Ni_Si defect 2.6 Å beneath the Si/Ti-terminated (0001) surface of Ti5Si3
functional: rev-vdW-DF2
perpendicular height of nickel measured from the outermost atoms of the clean surface: -2.57 angstrom
off-center displacement of Ni: 0.10 angstrom
distance from the nickel atom to its nearest titanium neighbor: 2.40 angstrom
distance from the nickel atom to its nearest silicon neighbor: 2.82 angstrom
net Bader charge of Ni: -1.43 e
Δr_max (host atoms): 0.25 angstrom